Simulation summary

DFT (r2SCAN) predicts that SnSi3C2Ge2(11-20) surface (space group P3m1) (9.1 Å film) has a surface energy per unit area of 0.88 J m⁻².